Calculated properties

DFT-HSE06 predicts that Si_In–Mo_In in c-In2O3 (charge +2, spin 1, on the In site with 6 O at a mean 2.19 Å and the In site with 6 O at a mean 2.19 Å, about C1 symmetry, nucleus: Mo with 6 O at 1.92 to 2.27 Å, part of the defect and with the most spin) (remark: not checked against measurements) has an eQV_zz/h for ⁹⁵Mo of 7.28 MHz and a η_EFG of 0.40.
transition-state theory on HSE06-D3(BJ)//r²SCAN+rVV10 predicts that the reaction Ga(CH3)3(g) → Ga(CH3)2* + CH3* (dissociative adsorption; Ga(CH3)2 goes to the N atom and CH3 to the Ga atom) at two bonded surface atoms (bare Ga and bare N) on clean GaN(10-10), with one Sc atom in the nearest like top site that isn't bonded to the site (1.32 nm² cell) (remark: r2SCAN+rVV10 missed its lab check on barriers) has a log10 of the surface reaction rate constant in s⁻¹, starting from the adsorbed state, at 700 °C of 12.0, a log10 of the surface reaction rate constant in s⁻¹, starting from the adsorbed state, at 900 °C of 12.1 and a log10 of the surface reaction rate constant in s⁻¹, starting from the adsorbed state, at 1100 °C of 12.1.
r²SCAN+rVV10//rev-vdW-DF2 predicts that the reaction SiBr* + H* → HBr* + Si* on W(110) (remark: the same calculation in rev-vdW-DF2 missed its lab check; only an estimate, as no saddle converged) has an activation energy relative to the separately adsorbed reactants of 2.49 eV.
DFT-HSE06 predicts that Pd on Al's site in wurtzite AlN [P63mc] (charge -2, spin 1/2, about Cs symmetry, nucleus: N with 4 Al at 1.89 to 1.91 Å, 3.15 Å from the atom with the most spin) has a ¹⁴N principal hyperfine coupling constant (smallest in magnitude) of 6.89 MHz, an intermediate-magnitude principal value of the ¹⁴N hyperfine tensor of 6.90 MHz, an A(¹⁴N) principal value (largest in magnitude) of 10.4 MHz and a core spin-polarisation contribution to the ¹⁴N Fermi contact term of -0.94 MHz.
DFT-r2SCAN predicts that Be_Si–B_Si in 4H-SiC [P6_3mc] (global-minimum configuration found for each charge state) (remark: the pair may not be bound; not checked against measurements) has an E(−/2−) - E_VBM of 0.92 eV, a dε(-1/-2)/dP, referenced to the VBM of -1 meV/GPa and a pressure derivative of the (-1/-2) level depth below the conduction-band minimum of 3 meV/GPa.
DFT-HSE06 gives C on N's site next to C on N's site in BN [F-43m] (charge +1, spin 1/2, about C2v symmetry, nucleus: C with 3 B at 1.57 to 1.59 Å, part of the defect and with the most spin, mean of 2 alike) a ¹³C isotropic hyperfine parameter a_iso of 5.35 MHz, an axial component b of the carbon-13 hyperfine tensor (A∥ = a + 2b) of 22.9 MHz, an integrated spin magnetization in the atom's Voronoi volume of 0.163 electrons, a site-projected net spin of s character (PAW sphere) of 0.004 electrons and a PAW-sphere p spin population of the atom of 0.102 electrons.
r²SCAN on HSE06 geometries predicts that O_i–N_Ge in Ge (at the measured lattice, charge 0, spin 1/2, about C1 symmetry, nucleus: Ge with 4 Ge at 2.45 Å, 4.03 Å from the atom with the most spin, the higher in isotropic coupling's size of 2 such) (remark: the isotropic part lacks core polarization) has an isotropic ⁷³Ge hyperfine constant of -15.7 MHz and a ⁷³Ge axial hyperfine parameter b (defined by A∥ = a + 2b) of -1.94 MHz.
rev-vdW-DF2 gives an ordered monolayer of the carboxylic acid C7H5F9O2 (R-COOH → RCOO* + ½ H2, R = 1H,1H,2H,2H-perfluorohexyl) on bare Cu(100) (2.63 molecules per nm², 1 per cell) (remark: this kind of calculation missed its lab check; such changes were mostly too negative) a work function difference (coated minus uncoated) of 0.07 eV.
DFT-HSE06 predicts that interstitial H near the interface of nitrided SiO2 on 4H-SiC(11-20) (4.9 Å into the amorphous SiO2 from interface 2, bonded to 1 O at charge +1, bonded to 1 Si at charge -1) (remark: one site in one model; a metastable level; its depth differs with its charge; this method missed its lab check; includes rebonding) has a vertical (-1 → 0) level relative to the valence band maximum of 4H-SiC of -0.23 eV, a reorganisation energy released in charge state 0 after vertical charge transition from -1 of 1.87 eV and a ΔQ (0/-1) of 6.0 amu^½ Å.
r²SCAN+rVV10 gives the Ge_Al defect in tetragonal Al2SbAs [P-4m2] (alloy with an ordered atomic arrangement) (remark: this charge state isn't settled) a shortest Ge–As separation, defect charge 0 of 2.59 Å and a Ge off-site displacement, q = 0 of 0.07 Å.
r²SCAN-D4/SMD//B3LYP-D4 gives Al–O bond cleavage in Al(OH)2(H2O)-OAl(OH)2(H2O) (a cluster model of Al2O3) by HBr in aqueous solution (1 M pre-complexed etchant, +3 explicit H2O, direct reaction, no adduct formed) (remark: this method missed its lab check; the metal has fewer neighbors than in many solids, so may react far more easily than its film; the metal may hold too few waters; ωB97M-V's barriers on metals are below measured ones; forms with a further bridge, which can be much lower, were left out) a ΔG‡ at 25 °C (maximum rise in G from the reactants or any prior minimum) of 62.5 kJ mol⁻¹ and a log10(k_Eyring/s⁻¹) per bond at 25 °C with 1 mol/L pre-associated etchant of 1.8.
PBE0-D3(BJ)/SMD//B3LYP-D4 with no outer waters predicts that the aqueous conversion of [TaO(C2H4NO2)2(OH)2]⁻ (pentagonal bipyramidal, singlet, ligand bound by 2 amine N and 2 carboxyl O) to [TaO(C2H4NO2)(C2H5NO2)(OH)3]⁻ (octahedral, singlet, ligand bound by 1 amine N and 1 carboxyl O, protonated at amine N) (balanced by liquid water; ligand, in any protonation state: glycinate) (remark: not checked against measurements) has a Gibbs energy change under standard-state conditions at 25 °C of 18.3 kJ mol⁻¹.
HISS gives interstitial H near the interface of amorphous Al2O3 on monolayer WSe2 (4.8 Å into the amorphous Al2O3 from interface 1, bonded to 1 O at charge +1, bonded to 2 Al at charge -1, Fermi level at the VBM of monolayer WSe2, against H2 molecules) (remark: one site in one model; not checked against measurements) a formation energy of the defect with charge q = +1 of -0.82 eV.
DFT-HSE06 gives vanadium (V, which isn't a vacancy) on Hf's site in HfSiO4 [I41/amd] (net spin 1 μB at charge 0 and 2 μB at charge -1) (remark: such values missed their lab check) a 0 K emission peak width (FWHM) for capture of a VBM hole by the -1 charge state of 0.52 eV.
PBEsol on r²SCAN geometries predicts that N_C at the ISF on the (111) plane in cubic C [Fd-3m] (defect charge 0, associated charge carrier included, high-doping limit) (remark: not checked against measurements) has a segregation energy at the site closest to the fault plane (negative = bound) of -0.191 eV.
r²SCAN ΔSCF on r²SCAN+rVV10 geometries predicts that an O atom (in HO2; bonded to H and O) of the adsorbed product of the step OH* + H2O2 → OOH* + H2O on OH-covered β-Ga2O3(010) (terminal hydroxyl density 5.8 nm⁻², bridging hydroxyl density 5.8 nm⁻²) (surface concentration Γ = 0.73 nm⁻²) (remark: its lab check passed, but had no case like this; the product may have lower forms; less sure, as electrons probably drifted into a level that the hole pulls down) has an O 1s binding energy (referenced to the vacuum level of the adsorbate-free surface, calibrated to one measured line) of 538.75 eV, a binding energy offset of the oxygen 1s photoemission peak from the substrate's own peak of 3.01 eV and an O 1s final-state shift vs. the substrate line of 1.18 eV.